Task: estimate the r2SCAN+SOC result for the (100) surface plane of ZrSi2-type hafnium digermanide (9.5 Å film) (remark: doubtful: it includes the strain energy of another functional's geometry).
Answer: surface energy per unit area 1.71 J/m²

Task: estimate the PET-MAD-S 1.6 (machine-learned potential) result for the (110) surface of YPtGa4 in Cmcm (4.1 Å film).
Answer: surface energy per unit area 1.19 J/m²

Task: estimate the DFT (r2SCAN) result for the (11-20) surface of IrRh2Pt in R-3m (6.8 Å film).
Answer: surface energy per unit area 2.58 J/m²

Task: estimate the MACE-MPA-0 (machine-learned potential) result for the (101̄0) surface plane of Nb₄V₂C₃ in P31m, No. 157 (4.6 Å film).
Answer: surface energy per unit area 2.77 J/m²

Q: What does DFT (r2SCAN) give for the (112̄0) surface plane of Ga₄NP₂Sb in P3m1, No. 156 (5.7 Å film)?
A: The surface energy per unit area is 0.40 J/m².

Q: What does hybrid DFT (HSE06) give for the (0001) surface plane of Y₂Pd₆B in R3̄m, No. 166 (9.3 Å film) (remark: doubtful: it includes the strain energy of another functional's geometry)?
A: The surface energy per unit area is 1.32 J/m².

Task: estimate the DFT (r2SCAN) result for the (0001) surface plane of Ca₂Pd₆Si in R3̄m, No. 166 (5.0 Å film).
Answer: surface energy per unit area 1.13 J/m²

Task: estimate the DFT-PBEsol result for the (110) surface of BaY4In5 in P4/mmm (5.3 Å film).
Answer: surface energy per unit area 0.88 J/m²

Q: What does DFT-PBEsol give for the (100) surface plane of IrPdZnSn in I4̄m2, No. 119 (6.2 Å film)?
A: The surface energy per unit area is 1.41 J/m².

Task: estimate the DFT-PBEsol result for the (100) surface plane of NaAgIn₂Te₄ in I4̄2m, No. 121 (6.4 Å film).
Answer: surface energy per unit area 0.50 J/m²

Q: What does HISS give for the (001) surface plane of Ag₈Al in I4/mmm, No. 139 (6.1 Å film) (remark: doubtful: it includes the strain energy of another functional's geometry)?
A: The surface energy per unit area is 0.93 J/m².

Task: estimate the DFT (r2SCAN) result for the (101) surface of BaNiGe in P4/nmm (11.3 Å film).
Answer: surface energy per unit area 0.63 J/m²

Task: estimate the PET-OMAD-S (machine-learned potential) result for the (001) surface plane of Sc₂GeTe₄ in P1̄, No. 2 (19.2 Å film).
Answer: surface energy per unit area 0.90 J/m²

Task: estimate the MACE-MPA-0 (machine-learned potential) result for the (101̄0) surface plane of In₃PAs₂ in P3̄m1, No. 164 (13.7 Å film).
Answer: surface energy per unit area 0.48 J/m²

Task: estimate the DFT-PBEsol result for the (100) surface plane of CaPdPtGe₂ in P4/nmm, No. 129 (4.3 Å film).
Answer: surface energy per unit area 1.05 J/m²

Q: What does PET-OMat-S (machine-learned potential) give for the (100) surface plane of molybdenum diarsenide in Cmc2₁, No. 36 (9.7 Å film)?
A: The surface energy per unit area is 1.57 J/m².

Q: What does PET-OMat-S (machine-learned potential) give for the (100) surface plane of CaMn₂NP in Cmcm, No. 63 (7.1 Å film)?
A: The surface energy per unit area is 1.55 J/m².

Task: estimate the HSE12 result for the (110) surface plane of RbSnCl₂I in P2₁/m, No. 11 (9.2 Å film) (remark: doubtful: it includes the strain energy of another functional's geometry).
Answer: surface energy per unit area 0.06 J/m²

Q: What does r2SCAN+D3(BJ)-ATM give for the (100) surface plane of BaCaCuO₃ in C2/m, No. 12 (18.6 Å film)?
A: The surface energy per unit area is 0.75 J/m².

Task: estimate the hybrid DFT (HSE06) result for the (100) surface of NiZrGeAs in P4/nmm (5.6 Å film) (remark: doubtful: it includes the strain energy of another functional's geometry).
Answer: surface energy per unit area 1.86 J/m²

Task: estimate the DFT (LDA) result for the (010) surface plane of ZrTiTe₃ in P2₁/m, No. 11 (3.8 Å film) (remark: doubtful: it includes the strain energy of another functional's geometry).
Answer: surface energy per unit area 0.71 J/m²

Task: estimate the SevenNet-l3i5 (machine-learned potential) result for the (10-10) surface of La3ZnAl3Si2 in P-62m (18.7 Å film).
Answer: surface energy per unit area 0.86 J/m²

Q: What does HSEsol give for the (110) surface plane of Ti₄Mo₃ in C2/m, No. 12 (8.0 Å film) (remark: doubtful: it includes the strain energy of another functional's geometry)?
A: The surface energy per unit area is 2.53 J/m².

Task: estimate the DFT-PBEsol result for the (100) surface plane of V₂CoNi₂Si₄ in I4mm, No. 107 (7.5 Å film).
Answer: surface energy per unit area 1.86 J/m²

Task: estimate the DFT-PBEsol result for the (0001) surface of SmOF in R-3m (12.8 Å film).
Answer: surface energy per unit area 1.04 J/m²

Q: What does DFT-PBEsol give for the (112̄0) surface plane of Si₄C₃Sn in R3m, No. 160 (6.6 Å film)?
A: The surface energy per unit area is 1.46 J/m².

Q: What does DFT-PBEsol give for the (112̄0) surface plane of Ga₄AlN₂As₃ in R3m, No. 160 (5.5 Å film)?
A: The surface energy per unit area is 0.49 J/m².

Q: What does DFT-PBEsol give for the (010) surface plane of La₃Ga₃Ge in Imm2, No. 44 (8.8 Å film)?
A: The surface energy per unit area is 1.25 J/m².

Q: What does DFT (r2SCAN) give for the (001) surface plane of Sr₂SbBr in I4₁/amd, No. 141 (10.0 Å film)?
A: The surface energy per unit area is 0.34 J/m².

Q: What does hybrid DFT (HSE06) give for the (100) surface plane of TiNiGe₂ in P4/nmm, No. 129 (11.0 Å film) (remark: doubtful: it includes the strain energy of another functional's geometry)?
A: The surface energy per unit area is 1.77 J/m².

Task: estimate the PET-OMat-S (machine-learned potential) result for the (11-20) surface of AgSn2Sb in R-3m (6.3 Å film) (remark: doubtful: the cell's symmetry or starting geometry may have kept it from a lower structure).
Answer: surface energy per unit area 0.44 J/m²

Q: What does DFT-PBEsol give for the (010) surface plane of TiW₃ in Immm, No. 71 (6.6 Å film)?
A: The surface energy per unit area is 3.27 J/m².